crystal & symmetry & system & theory & remark & result \\
\hline
tetragonal TiNbN$_2$ & P4/mmm & neutral titanium vacancy, Ti-rich regime & r²SCAN & - & defect formation energy without geometry optimisation 2.67 eV; total magnetic moment change ΔM 0.0 Bohr magnetons \\
wurtzite BeO & P63mc & - & r2SCAN with HSE06 band edges & only lower bounds & p-type pinning level above the valence band edge 0.71 eV; n-type doping limit below the CBM 2.47 eV \\
BaSrMgSbP & Cmc21 & (130) surface, ending in Sr over Mg & r2SCAN+rVV10 & - & surface relaxation Δz of the outer Sr atoms (relative to the slab center, outward positive) -0.07 angstrom \\
(103) tetragonal Ba$_2$Ag$_2$CoO$_2$Se$_2$ surface & I4/mmm & BaAg termination above OSe$_2$, from the bulk band edges & r²SCAN & - & ionization potential (IP) 3.7 eV \\
(11$\bar{2}$0) rhombohedral Rb$_3$Cr(OH)$_6$ surface & R$\bar{3}$c & 2 Rb termination above 2 O, from the bulk band edges & r2SCAN+U & - & EA 0.4 eV \\
AgIn(SO4)2 & C2/m & self-trapped hole & r²SCAN & - & E$_{trap}$ 0.89 eV; level energy relative to the VBM (E − E$_{VBM}$) 1.85 eV; lattice deformation energy 0.96 eV; migration barrier 0.31 eV \\
LaY3Se6 & P21/m & (001) surface, ending in half a plane of Y over Se & r2SCAN+rVV10 & - & theoretical band gap at the surface 1.05 eV \\
monoclinic ZrO$_2$ & - & substitutional strontium on the zirconium site next to substitutional tantalum on the zirconium site & r²SCAN & the host may rearrange around Sr_Zr–Ta_Zr(+1); the host may rearrange around Sr_Zr(0) & binding energy (energy released on pairing) for Sr$_{\mathrm{Zr}}$ (q = 0) + Ta$_{\mathrm{Zr}}$ (q = +1) → (Sr$_{\mathrm{Zr}}$–Ta$_{\mathrm{Zr}}$) (q = +1) 0.11 eV \\